1. an extra Al atom in amorphous MgAl2O4, charge +3, mean over cells' lowest sites: r²SCAN (remark: this method missed its lab check; a learned potential made the glass) shortest Al–X distance (X = any atom) 1.76 Å
2. SiC in P63mc, Al on Si's site at the C core of the basal 30° Shockley partial, 4H polytype, Burgers vector 1/3⟨1-100⟩, line along ⟨11-20⟩, glide plane (0001), core structure: glide set, with its core atoms paired along the line, one defect per 12.3 Å of line: r²SCAN d<sub>NN</sub>(Al), bulk, q = -1 1.97 Å, q_Löwdin(Al), bulk, defect charge -1 0.83 e
3. Al interstitial defect in hydrogenated a-C with 36 at.% H, net charge +1, mean of per-cell minimum-energy sites: r²SCAN (remark: this method missed its lab check; the glass is a bond-switching model; charge or spin leaves the guest in some cells) shortest Al–X distance (X = any atom) 2.12 Å
4. Al atom inserted into amorphous SiO<sub>2</sub>, net charge 0, mean of per-cell minimum-energy sites: r²SCAN (remark: this method missed its lab check; a learned potential made the glass) shortest Al–X distance (X = any atom) 1.71 Å
5. extra Al atom in organosilicate glass (SiCOH) with one methyl group to three Si, net charge +1, mean of per-cell minimum-energy sites: r²SCAN (remark: this method missed its lab check; the glass is a bond-switching model) shortest Al–X distance (X = any atom) 1.66 Å
6. an extra Al atom in amorphous SiOₓ with x = 1.75, charge +2, mean over cells' lowest sites: r²SCAN (remark: this method missed its lab check; the glass is a bond-switching model) shortest Al–X distance (X = any atom) 1.89 Å
7. extra aluminum atom in phosphosilicate glass with a 1:8 P-to-Si ratio, net charge +1, mean of per-cell minimum-energy sites: r²SCAN (remark: this method missed its lab check; the glass is a bond-switching model) shortest Al–X distance (X = any atom) 1.71 Å
8. Zr in P6<sub>3</sub>/mmc, Al substituting for Zr at the I2 intrinsic stacking fault on (0001): r²SCAN nearest-neighbour distance of Al at the site closest to the fault plane 3.115 Å, shortest interatomic distance to Al at a site far from the fault 3.103 Å, relaxation volume far from the fault -9.1 Å³